First-principles data

Formula	Space group	Case	Method	Remark	Density of states N(E) averaged over approximately EF ± 0.4 eV [states/eV per atom]
AlB2-type TaB2	P6/mmm	-	WC	-	0.314
Hf3Ta2NbC6	P-1	neutral C vacancy (next to 3 Hf, 2 Nb and 1 Ta), 24-atom cell	r2SCAN+rVV10	-	0.283
cubic VCo3	Pm-3m	-	LDA	-	0.991
hexagonal MgCu5	P6/mmm	-	r2SCAN+rVV10	-	0.318
In2ScPd3	P4/mmm	-	HSE	-	0.342
monoclinic Sc3TaNb2C6	C2/m	neutral C vacancy (site 2 of 2), calculated in a cell of 36 atoms	HSE	-	0.152
orthorhombic Ti3TaGe2Si6	C222	-	GGA-PBEsol	-	0.284
trigonal RhCoCu2Al6	P3m1	-	optPBE-vdW	-	0.342
tetragonal Ag9GaSn17	I4mm	-	LDA	-	0.389
tetragonal ordered MgRh2Sn0.5Ge0.5	P4/mmm	-	HISS	-	0.278
PdAsO4	I41md	-	r2SCAN+SOC	-	0.326
trigonal NbMo2CrN4	P3m1	O incorporated on the N sublattice (next to 6 Mo), 1 out of 16	HSE	doubtful: the cells may differ in a second way, such as a distortion that only some of them made, so their differences needn't come from the stated change	0.366